r2SCAN with independent particles and HSE06's gap, at long wavelengths run on monoclinic B₈S₁₅ [#8] finished: zero-frequency birefringence at the independent-particle level = 0.448, static refractive index in the independent-particle approximation = 1.80
r2SCAN+rVV10 run on trigonal Hg₂CdSbF₆ [#162] finished: average volume per atom = 16.3 Å³/atom
DFT (r2SCAN) run on trigonal NaCuCdS₂ [#156] finished: net magnetic moment μ = 0.00 μB per atom
DFT-PBEsol run on TbMn2Si2 [I4/mmm] (remark: 4f moments left out) finished: largest site-resolved magnetic moment = 1.80 μB, magnetisation μ_0M = 0.00 T, Fermi-level spin polarization magnitude = 0.0 %, energy of the lowest non-ferromagnetic order relative to the ferromagnetic state = -9 meV per magnetic atom; vs observed: ordered moment 9 μB (for Tb), saturation moment per atom 1.12 μB (ThCr2Si2 type, powder, 4.2 K, at 20 kOe, Faraday method)